The reaction O-H* + Hf(NMe2)4 → O-Hf(NMe2)3* + HNMe2 (Hf(NMe2)4 = tetrakis(dimethylamido)hafnium) at a full inhibitor layer of (dimethylamino)trimethylsilane (bound by SiMe3(NMe2) + H* → SiC3H9* + C2H7N; 2.7 per nm²) on Mo native oxide, modeled as a-MoO3 with 4.1 OH/nm² (1.46 nm² surface unit cell, gas-phase pressure of 10 Pa) was studied in transition-state theory on optB88-vdW//r2SCAN+rVV10 (remark: not checked against measurements; a surface atom is drawn up, over an unknown barrier; from a constrained structure, not a true saddle; may be too low, as electrons probably enter the slab's coarsely sampled conduction band; one patch of a glass that a learned potential made; the top may be a constrained point on the way into the layer; with estimated vibrations), where its activation energy for reaction out of the adsorbed state from the Arrhenius equation at 250 °C equals 0.85 eV, its decadic logarithm of the rate coefficient in s⁻¹ for reaction out of the adsorbed state at 250 °C equals 3.6, its log10 k_r (reverse reaction, k_r in s⁻¹) at 250 °C equals -1.0 and its log10 of the reactive sticking coefficient at 250 °C equals -6.3.
The reaction [C5H9O2]* + HfCp(NMe2)3 → NMe2* + [C5H9O2]Hf(C5H5)(NMe2)2 (HfCp(NMe2)3 = (cyclopentadienyl)tris(dimethylamido)hafnium) at a full inhibitor layer of pivalic acid (bound by tBuCOOH + NH2* → C5H9O2* + NH3; 3.4 per nm²) on amorphous Si3N4 with 4.3 NH2 and 4.3 NH per nm² (1.16 nm² cell, gas at 10 Pa) was studied in transition-state theory on HSE06-D3(BJ)//r2SCAN+rVV10 (remark: not checked against measurements; from a constrained structure, not a true saddle; its edge-sharing tetrahedra may be unusually reactive; one patch of a glass that a learned potential made; other bonds change too; the slab has a lower form; with estimated vibrations), where its activation energy for reaction out of the adsorbed state from the Arrhenius equation at 250 °C equals 6.90 eV, its decadic logarithm of the rate coefficient in s⁻¹ for reaction out of the adsorbed state at 250 °C equals -55.5 and its log10 of the reactive sticking coefficient at 250 °C equals -68.5.
Within transition-state theory on r2SCAN+rVV10, the reaction PhCOOH → C7H5O2* + H* (by O-H scission; PhCOOH = benzoic acid) on bare Ru(0001) surface (1.01 nm² surface unit cell, gas-phase pressure of 10 Pa) (remark: this method missed its lab check on sticking probabilities) is found to have an activation energy for reaction out of the adsorbed state from the Arrhenius equation at 250 °C of 0.35 eV, a log10 of the pre-exponential factor for the reaction from the adsorbed state in s⁻¹ at 250 °C of 12.9, a decadic logarithm of the rate coefficient in s⁻¹ for reaction out of the adsorbed state at 250 °C of 9.5, a log10 k_r (reverse reaction, k_r in s⁻¹) at 250 °C of 1.6 and a log10 of the reactive sticking coefficient at 250 °C of 0.0.
The reaction Mo(CO)6 → Mo(CO)5* + CO on fluorine-functionalized amorphous SiO2 at a coverage of 4.1 F/nm² (1.45 nm² surface unit cell, gas-phase pressure of 10 Pa) was studied in transition-state theory on optB88-vdW//r2SCAN+rVV10 (remark: r2SCAN+rVV10 missed its lab check on sticking probabilities; one patch of a glass that a learned potential made; the saddle may be that of another motion; the slab has a lower form), where its activation energy for reaction out of the adsorbed state from the Arrhenius equation at 250 °C equals 1.57 eV, its decadic logarithm of the rate coefficient in s⁻¹ for reaction out of the adsorbed state at 250 °C equals -0.7, its log10 k_r (reverse reaction, k_r in s⁻¹) at 250 °C equals 11.0 and its log10 of the reactive sticking coefficient at 250 °C equals -10.9.
The reaction Ru(CO)3(tmm·H)* + H2 → Ru(CO)2(tmm·H)(H2)* + CO on hydroxylated monoclinic ZrO2(-111), with 4.5 bridging OH per nm², carrying the product of O-H* + Ru(tmm)(CO)3 → O-Ru(CO)3(tmm·H)* (1.33 nm² surface unit cell, gas-phase pressure of 10 Pa) was studied in transition-state theory on ωB97M-V//r2SCAN+rVV10 (remark: not checked against measurements; a lower path may exist; the ligand could probably leave far faster unaided), where its activation energy for reaction out of the adsorbed state from the Arrhenius equation at 250 °C equals 0.92 eV, its decadic logarithm of the rate coefficient in s⁻¹ for reaction out of the adsorbed state at 250 °C equals 5.4, its log10 k_r (reverse reaction, k_r in s⁻¹) at 250 °C equals 10.6 and its log10 of the reactive sticking coefficient at 250 °C equals -8.0.
The reaction O-H* + Ru(EtCp)2 → O-Ru(EtCp)* + EtCpH (Ru(EtCp)2 = bis(ethylcyclopentadienyl)ruthenium) at a full inhibitor layer of acetylacetone (enol) (bound by Hacac + OH* → C5H7O2* + H2O; 2.0 per nm²), less one molecule per cell, on amorphous TiO2 with 4.1 OH per 100 Å² of surface (1.46 nm² surface unit cell, gas-phase pressure of 10 Pa) was studied in transition-state theory on ωB97M-V//r2SCAN+rVV10 (remark: not checked against measurements; one patch of a glass that a learned potential made; with estimated vibrations), where its activation energy for reaction out of the adsorbed state from the Arrhenius equation at 250 °C equals 2.89 eV, its decadic logarithm of the rate coefficient in s⁻¹ for reaction out of the adsorbed state at 250 °C equals -15.2, its log10 k_r (reverse reaction, k_r in s⁻¹) at 250 °C equals 1.0, its −k_B d ln k_des/d(1/T) of the gaseous product at 250 °C equals 0.86 eV, its log10 of the rate coefficient for desorption of the gaseous product in s⁻¹ at 250 °C equals 10.0 and its log10 of the reactive sticking coefficient at 250 °C equals -23.9.
Within transition-state theory on rev-vdW-DF2//r2SCAN+rVV10, the reaction [C4H9O3P]H* + Hf(NMe2)4 → [C4H9O3P]Hf(NMe2)3* + HNMe2 (Hf(NMe2)4 = tetrakis(dimethylamido)hafnium) at a full inhibitor layer of butylphosphonic acid (bound by BuPO3H2 + H* → PC4H10O3* + H2; 5.1 per nm²), less one molecule per cell, on dimerized Si(100)-(2×1) surface saturated with one H atom per dimer atom (1.18 nm² surface unit cell, gas-phase pressure of 10 Pa) (remark: not checked against measurements; with estimated vibrations) is found to have an activation energy for reaction out of the adsorbed state from the Arrhenius equation at 250 °C of 1.50 eV, a decadic logarithm of the rate coefficient in s⁻¹ for reaction out of the adsorbed state at 250 °C of -5.3, a log10 k_r (reverse reaction, k_r in s⁻¹) at 250 °C of 7.2 and a log10 of the reactive sticking coefficient at 250 °C of -19.6.
The reaction [CHO2]* + MoCl5 → Cl* + [CHO2]MoCl4* at a full inhibitor layer of HCOOH (bound by HCOOH → CHO2* + ½ H2; 7.4 per nm²), less one molecule per cell, on bare W(110) surface (1.48 nm² surface unit cell, gas-phase pressure of 10 Pa) was studied in transition-state theory on r2SCAN+rVV10 (remark: not checked against measurements; with estimated vibrations), where its activation energy for reaction out of the adsorbed state from the Arrhenius equation at 400 °C equals 1.22 eV, its log10 of the pre-exponential factor for the reaction from the adsorbed state in s⁻¹ at 400 °C equals 13.2, its decadic logarithm of the rate coefficient in s⁻¹ for reaction out of the adsorbed state at 400 °C equals 4.1, its log10 k_r (reverse reaction, k_r in s⁻¹) at 400 °C equals 6.7 and its log10 of the forward turnover frequency in s⁻¹ at 400 °C, neglecting the reverse reaction equals 3.8.
The reaction Ru(tmm)(CO)3 → Ru(CO)3* + tmm* (Ru(tmm)(CO)3 = tricarbonyl(trimethylenemethane)ruthenium) at a full inhibitor layer of butylamine (bound by BuNH2 → C4H10N* + ½ H2; 6.1 per nm²) on bare Cu(111) surface (1.48 nm² surface unit cell, gas-phase pressure of 10 Pa) was studied in transition-state theory on optB88-vdW//r2SCAN+rVV10 (remark: not checked against measurements; a surface atom is drawn up, over an unknown barrier; from a constrained structure, not a true saddle; its electronic state is in doubt; with estimated vibrations), where its activation energy for reaction out of the adsorbed state from the Arrhenius equation at 250 °C equals 2.96 eV, its decadic logarithm of the rate coefficient in s⁻¹ for reaction out of the adsorbed state at 250 °C equals -15.3 and its log10 of the reactive sticking coefficient at 250 °C equals -30.1.
The reaction MoOF4 → MoF4* + O* at a full inhibitor layer of butanethiol (bound by BuSH → C4H9S* + ½ H2; 5.9 per nm²), less one molecule per cell, on bare Mo(110) surface (1.54 nm² surface unit cell, gas-phase pressure of 10 Pa) was studied in transition-state theory on rev-vdW-DF2//r2SCAN+rVV10 (remark: not checked against measurements; from a constrained structure, not a true saddle; the adsorbed precursor is ionized, so this holds only at about one per cell; the inhibitors move aside, over an unknown barrier; the rate leaves out the wait in a deeper state, so may be far too fast; the top may be a constrained point on the way into the layer; with estimated vibrations), where its activation energy for reaction out of the adsorbed state from the Arrhenius equation at 400 °C equals 0.35 eV and its decadic logarithm of the rate coefficient in s⁻¹ for reaction out of the adsorbed state at 400 °C equals 9.6.
Within transition-state theory on rev-vdW-DF2//r2SCAN+rVV10, the reaction O-H* + HfCl4 → O-HfCl3* + HCl at a full inhibitor layer of aniline (bound by aniline + OH* → C6H6N* + H2O; 3.6 per nm²) on (0001) surface of wurtzite CoO bearing 5.7 bridging OH groups per square nanometre, representing cobalt native oxide (1.40 nm² surface unit cell, gas-phase pressure of 10 Pa) (remark: not checked against measurements; a higher saddle may lie on the way; from a constrained structure, not a true saddle; the rate leaves out the wait in a deeper state, so may be far too fast; this method nearly closes the oxide's gap; with estimated vibrations) is found to have an activation energy for reaction out of the adsorbed state from the Arrhenius equation at 250 °C of 1.00 eV, a decadic logarithm of the rate coefficient in s⁻¹ for reaction out of the adsorbed state at 250 °C of 3.4 and a log10 of the reactive sticking coefficient at 250 °C of 0.0.
The reaction O-H* + MoO2Cl2 → O-MoO2Cl* + HCl at a full inhibitor layer of hexafluoroacetylacetone (enol) (bound by Hhfac + OH* → C5HO2F6* + H2O; 2.7 per nm²), less one molecule per cell, on amorphous Al2O3 with 7.2 OH per 100 Å² of surface (1.11 nm² surface unit cell, gas-phase pressure of 10 Pa) was studied in transition-state theory on HSE06-D3(BJ)//r2SCAN+rVV10 (remark: not checked against measurements; one patch of a glass that a learned potential made; the slab has a lower form; with estimated vibrations), where its activation energy for reaction out of the adsorbed state from the Arrhenius equation at 400 °C equals 0.66 eV, its decadic logarithm of the rate coefficient in s⁻¹ for reaction out of the adsorbed state at 400 °C equals 8.3, its log10 k_r (reverse reaction, k_r in s⁻¹) at 400 °C equals 11.1 and its log10 of the reactive sticking coefficient at 400 °C equals -7.0.
Within transition-state theory on optB88-vdW//r2SCAN+rVV10, the reaction RuO4 → RuO3* + O* at a full inhibitor layer of trichloro(propyl)silane (bound by Si(nPr)Cl3 → SiC3H7Cl2* + Cl*; 1.7 per nm²) on clean TiN(100) (1.78 nm² surface unit cell, gas-phase pressure of 10 Pa) (remark: not checked against measurements; its electronic state is in doubt; with estimated vibrations) is found to have an activation energy for reaction out of the adsorbed state from the Arrhenius equation at 250 °C of 1.62 eV, a decadic logarithm of the rate coefficient in s⁻¹ for reaction out of the adsorbed state at 250 °C of -2.4 and a log10 of the forward turnover frequency in s⁻¹ at 250 °C, neglecting the reverse reaction of -2.4.
Within transition-state theory on rev-vdW-DF2//r2SCAN+rVV10, the reaction NH2* + EtOH → OEt* + NH3 (EtOH = ethanol) on AlN(0001) with every outermost Al atom capped, 75% by NH2 and 25% by NH3 (1.00 nm² surface unit cell, gas-phase pressure of 10 Pa) (remark: this method missed its lab check on sticking probabilities; an unconfirmed saddle; the polar slab has an unscreened field; with estimated vibrations) is found to have an activation energy for reaction out of the adsorbed state from the Arrhenius equation at 250 °C of 2.88 eV, a decadic logarithm of the rate coefficient in s⁻¹ for reaction out of the adsorbed state at 250 °C of -14.8 and a log10 of the reactive sticking coefficient at 250 °C of -30.8.
Within transition-state theory on HSE06-D3(BJ)//r2SCAN+rVV10, the reaction AsH3 → AsH2* + H* (with the H going to the surface's O) on amorphous HfO2 with 6.7 OH per 100 Å² of surface (1.19 nm² surface unit cell, gas-phase pressure of 10 Pa) (remark: r2SCAN+rVV10 missed its lab check on sticking probabilities; one patch of a glass that a learned potential made; other bonds change too) is found to have an activation energy for reaction out of the adsorbed state from the Arrhenius equation at 250 °C of 0.73 eV, a decadic logarithm of the rate coefficient in s⁻¹ for reaction out of the adsorbed state at 250 °C of 4.7, a log10 k_r (reverse reaction, k_r in s⁻¹) at 250 °C of 11.9 and a log10 of the forward turnover frequency in s⁻¹ at 250 °C, neglecting the reverse reaction of -0.1.
The reaction Ru(tmm)(CO)3 → Ru(tmm)(CO)2* + CO (Ru(tmm)(CO)3 = tricarbonyl(trimethylenemethane)ruthenium) at a full inhibitor layer of acetic acid (bound by AcOH + OH* → C2H3O2* + H2O; 3.8 per nm²) on amorphous-like RuO2 layer on Ru(0001) with 3.8 surface OH per nm² (modelling Ru's native oxide) (1.57 nm² surface unit cell, gas-phase pressure of 10 Pa) was studied in transition-state theory on r2SCAN+rVV10 (remark: not checked against measurements; from a constrained structure, not a true saddle; one patch of a glass that a learned potential made; the true top may be higher; with estimated vibrations), where its activation energy for reaction out of the adsorbed state from the Arrhenius equation at 250 °C equals 1.54 eV, its log10 of the pre-exponential factor for the reaction from the adsorbed state in s⁻¹ at 250 °C equals 12.4, its decadic logarithm of the rate coefficient in s⁻¹ for reaction out of the adsorbed state at 250 °C equals -2.4 and its log10 of the reactive sticking coefficient at 250 °C equals -12.7.
Within transition-state theory on optB88-vdW//r2SCAN+rVV10, the reaction RuCpEt(CO)2 → C9H9O2Ru* + H* (by C-H scission; RuCpEt(CO)2 = dicarbonyl(cyclopentadienyl)(ethyl)ruthenium) on bare Pt(111) surface (1.07 nm² surface unit cell, gas-phase pressure of 10 Pa) (remark: r2SCAN+rVV10 missed its lab check on sticking probabilities; its electronic state is in doubt; with estimated vibrations) is found to have an activation energy for reaction out of the adsorbed state from the Arrhenius equation at 250 °C of 0.61 eV, a decadic logarithm of the rate coefficient in s⁻¹ for reaction out of the adsorbed state at 250 °C of 6.6, a log10 k_r (reverse reaction, k_r in s⁻¹) at 250 °C of 7.7 and a log10 of the reactive sticking coefficient at 250 °C of 0.0.